KCoF4 (potassium cobalt fluoride) (space group Cmcm) by r2SCAN linear response → magnon velocity vm calculated by the linear-response method 29.9 km/s, mean-field Néel temperature T_N from linear-response theory 487 K
RbFeTe2 (rubidium iron telluride) (space group F222) by r2SCAN linear response → magnon velocity vm calculated by the linear-response method 73.2 km/s
CsMnFeTe3 (cesium manganese iron telluride) (space group C2221) by r2SCAN linear response → magnon velocity vm calculated by the linear-response method 24.7 km/s